Sc4SeS5 in C2/m, Zr on Sc's site, site 4i at 0.18 0 0.12 by hybrid DFT (HSE06) => (+/0) charge transition level above the VBM 0.97 eV, (+/0) charge transition level below the CBM 0.02 eV